First-principles data

surface reaction CH3CCHC(CH)O* + O* ⟶ CH3CCHC(C)O* + OH* on the Mo(321) slab by optB88-vdW//rev-vdW-DF2 (remark: the same calculation in rev-vdW-DF2 missed its lab check) → activation barrier with respect to the separately adsorbed reactants 1.19 eV
surface reaction CH3C(CH2)C(CH2)(CH3)O* + O* ⟶ CH3C(CH)C(CH2)(CH3)O* + OH* on the Ru(0001) slab by rev-vdW-DF2 (remark: this method missed its lab check) → activation barrier with respect to the separately adsorbed reactants 1.55 eV